Simulation summary

1. freestanding ($\bar{1}$11)-oriented monoclinic HfO$_2$ (P21/c) thin film with a thickness of 5 cation layers, O → 2 F substitution, 4 per 44 Å² on each side: r2SCAN+rVV10 (remark: not checked against measurements) mean QTAIM charge of the cations in cation plane 1 from the surface (top and bottom averaged) 2.73 e, mean QTAIM charge of the cations in cation plane 2 from the surface (top and bottom averaged) 2.66 e, mean QTAIM charge of the cations in cation plane 3 from the surface (top and bottom averaged) 2.66 e
2. a free-standing (111) film of 5 cation layers cut from polar orthorhombic (Pca21) Hf0.5Zr0.5O2, polar axis c, Hf and Zr in alternate planes, with 1 × (O added as a peroxide) on each face per 45 Å² cell: r2SCAN+rVV10 (remark: not checked against measurements) layer-averaged cation Bader charge (cation layer 1, numbered from the positive face of the polarisation) 2.65 e, layer-averaged cation Bader charge (cation layer 2, numbered from the positive face of the polarisation) 2.67 e, layer-averaged cation Bader charge (cation layer 3, numbered from the positive face of the polarisation) 2.67 e, layer-averaged cation Bader charge (cation layer 4, numbered from the positive face of the polarisation) 2.68 e, layer-averaged cation Bader charge (cation layer 5, numbered from the positive face of the polarisation) 2.65 e
3. a free-standing (110) film of 8 cation layers cut from polar orthorhombic (Pca21) ZrO2, polar axis c, at -3% biaxial strain, bare: r2SCAN+rVV10 (remark: not checked against measurements; it may have no barrier to the lower form; only metastable) ⟨q$_{Bader}$⟩ of cations in cation layer 1 (numbered from the higher-E$_{vac}$ side) 2.61 e, ⟨q$_{Bader}$⟩ of cations in cation layer 2 (numbered from the higher-E$_{vac}$ side) 2.65 e, ⟨q$_{Bader}$⟩ of cations in cation layer 3 (numbered from the higher-E$_{vac}$ side) 2.68 e, ⟨q$_{Bader}$⟩ of cations in cation layer 4 (numbered from the higher-E$_{vac}$ side) 2.68 e, ⟨q$_{Bader}$⟩ of cations in cation layer 5 (numbered from the higher-E$_{vac}$ side) 2.67 e, ⟨q$_{Bader}$⟩ of cations in cation layer 6 (numbered from the higher-E$_{vac}$ side) 2.68 e